Calculated properties

We ran MN15-L on La<sub>4</sub>PSbBi<sub>2</sub> [P2/m, #10] and found that its density of states within about 0.4 eV of the Fermi level is 0.226 states/eV per atom.
When Nb<sub>2</sub>Ni [I4/mcm, #140] is calculated with r²SCAN, the density of states within about 0.4 eV of the Fermi level is 0.995 states/eV per atom and the highest zone-centre vibration of the computed cell is 317.5 cm⁻¹.
We ran LDA on Ti2NbFe2Pd [I4/mmm] and found that its density of states within about 0.4 eV of the Fermi level is 0.854 states/eV per atom.
We ran LDA (VWN) on Ti<sub>4</sub>Zn [I4/mmm, #139] and found that its density of states within about 0.4 eV of the Fermi level is 1.296 states/eV per atom.
When HgSnSeTe [P3m1, #156] is calculated with HSE06, the density of states within about 0.4 eV of the Fermi level is 0.162 states/eV per atom.
When Hf<sub>2</sub>ZrTi<sub>3</sub>N<sub>6</sub> [C2/m, #12] is calculated with TM, the density of states within about 0.4 eV of the Fermi level is 0.390 states/eV per atom.
We ran r²SCAN on Ti<sub>4</sub>LiCu [Cmmm, #65] and found that its density of states within about 0.4 eV of the Fermi level is 0.732 states/eV per atom.
We ran vdW-DF-cx on Sc<sub>2</sub>NbSiO<sub>7</sub> [Cm, #8] (in the Sc<sub>2</sub>NbVO<sub>7</sub> lattice) (remark: doubtful: a missing or small moment may come from starting with too little spin, or none) and found that its density of states within about 0.4 eV of the Fermi level is 0.417 states/eV per atom.
We ran HSE06 on hcp zinc metal [P6<sub>3</sub>/mmc, #194] and found that its density of states within about 0.4 eV of the Fermi level is 0.190 states/eV per atom.
We ran HISS on ordered Zr<sub>0.5</sub>Ti<sub>0.5</sub>B<sub>2</sub> [P6/mmm, #191] (superlattice with 1/1 periodicity) and found that its density of states within about 0.4 eV of the Fermi level is 0.098 states/eV per atom.
We ran r²SCAN on Ti<sub>4</sub>Nb<sub>7</sub>Mo [I4/mmm, #139] and found that its density of states within about 0.4 eV of the Fermi level is 1.519 states/eV per atom.
When As<sub>4</sub>Se<sub>7</sub> [P-1, #2] is calculated with r2SCAN+D3(BJ), the density of states within about 0.4 eV of the Fermi level is 0.248 states/eV per atom.
We ran HSE06 on Nb<sub>3</sub>Te<sub>4</sub> [P6<sub>3</sub>/m, #176] and found that its density of states within about 0.4 eV of the Fermi level is 0.291 states/eV per atom.
We ran BEEF-vdW on ZrWSn<sub>2</sub>Se<sub>4</sub>S<sub>4</sub> [P-1, #2] and found that its density of states within about 0.4 eV of the Fermi level is 0.449 states/eV per atom.
When Al<sub>2</sub>PN [P4/mmm, #123] is calculated with TM, the density of states within about 0.4 eV of the Fermi level is 0.161 states/eV per atom.
When Fe<sub>8</sub>B<sub>3</sub>C [P422, #89] is calculated with PBEsol+SOC, the density of states within about 0.4 eV of the Fermi level is 0.831 states/eV per atom, the largest spin moment on one atom is 1.890 μB and the largest orbital moment on one atom, in size is 0.043 μB.